Calculated properties

formula	symmetry	theory	calculated bandgap in the monolayer limit [eV]
CeAs2O6F2	P-3m1, No. 164	HSE06	3.70